According to DFT (LDA), tetragonal rutile stannic oxide ((110)-plane biaxial strain: +2%) has an E(ε) − E(0) of 14.57 meV atom⁻¹ and an average in-plane stress (tensile positive) of 9.531 GPa.
At the PET-OMAD-S (machine-learned potential) level, Ti$_4$V$_3$N$_7$ (C2/m, No. 12) (uniaxial [100] strain of -1%) shows an E(ε) − E(0) of 0.840 meV atom⁻¹ and a σ$_{uniaxial}$ (tensile > 0) of -2.991 GPa.
According to PET-OMat-S (machine-learned potential), AlBAsSb (R3m, No. 160) ((0001)-plane biaxial strain: +0.75%) (remark: doubtful: it relaxed to a cell whose proportions differ from the given one's by over 8%) has an E(ε) − E(0) of 0.127 meV atom⁻¹ and an average in-plane stress (tensile positive) of 0.203 GPa.
According to B3LYP+D3(BJ), hafnium orthosilicate (P2$_1$, No. 4) ((001)-plane biaxial strain: -1%) (remark: doubtful: it includes the strain energy of another functional's geometry) has an E(ε) − E(0) of -2.182 meV atom⁻¹.
At the PET-OMAD-S (machine-learned potential) level, Hf2Ti5N7 (Immm) (-2.4% biaxial strain in the (001) plane) shows an E(ε) − E(0) of 18.78 meV atom⁻¹ and an average in-plane stress (tensile positive) of -13.22 GPa.
At the PET-OMat-S (machine-learned potential) level, CoNi4Si10 (R-3m) (-2.4% biaxial strain in the (0001) plane) shows an E(ε) − E(0) of 10.69 meV atom⁻¹ and an average in-plane stress (tensile positive) of -5.623 GPa.
At the PBE+D3(BJ) level, rock-salt magnesium telluride (uniaxial [111] strain of -2%) shows an E(ε) − E(0) of 2.558 meV atom⁻¹ and a σ$_{uniaxial}$ (tensile > 0) of -1.599 GPa.
According to MACE-MPA-0 (machine-learned potential), tungstic oxide (P$\bar{4}$2$_1$m, No. 113) (uniaxial [110] strain of +0.5%) has an E(ε) − E(0) of 0.162 meV atom⁻¹ and a σ$_{uniaxial}$ (tensile > 0) of 0.829 GPa.
At the PBE+D3(BJ) level, lanthanum lutetium oxide (P3m1, No. 156) (uniaxial [0001] strain of +0.8%) shows an E(ε) − E(0) of 0.329 meV atom⁻¹ and a σ$_{uniaxial}$ (tensile > 0) of 0.901 GPa.
According to SevenNet-l3i5 (machine-learned potential), a 2D sheet of VSn$_2$S$_6$ (+2% equibiaxial in-plane strain) has an E(ε) − E(0) of 7.125 meV atom⁻¹ and a mean in-plane stress (σ$_{xx}$ + σ$_{yy}$)/2 (negative in compression) of 1.453 N/m.
According to DFT-PBEsol, In$_2$AlN$_3$ (P$\bar{3}$m1, No. 164) (+2.4% strain along the [11$\bar{2}$0] axis, no transverse cell relaxation) has an E(ε) − E(0) of 6.565 meV atom⁻¹ and a σ$_{uniaxial}$ (tensile > 0) of 7.905 GPa.
According to DFT-PBEsol, ThGeO4 (I41/amd) (-1% uniaxial strain along [100]) has an E(ε) − E(0) of 1.140 meV atom⁻¹ and a σ$_{uniaxial}$ (tensile > 0) of -2.564 GPa.
According to GFN1-xTB (tight binding), ordered Ga$_{0.25}$Al$_{0.75}$As (Cm, No. 8) ([001], [010] shear strain component = +1.5%) has an E(ε) − E(0) of 0.439 meV atom⁻¹ and a shearing stress of 0.421 GPa.
At the LAK level, Sc$_2$InN$_3$ (Immm, No. 71) (uniaxial [010] strain of -3%) (remark: doubtful: it includes the strain energy of another functional's geometry) shows an E(ε) − E(0) of 12.23 meV atom⁻¹.
At the DFT-PBEsol level, SrPd$_2$As$_2$ (I4/mmm, No. 139) ((001)-plane biaxial strain: +1%) shows an E(ε) − E(0) of 1.110 meV atom⁻¹ and an average in-plane stress (tensile positive) of 1.165 GPa.
According to WC, PbSbAsO$_6$ (P312, No. 149) ((0001)-plane biaxial strain: +2%) has an E(ε) − E(0) of 9.528 meV atom⁻¹ and an average in-plane stress (tensile positive) of 5.422 GPa.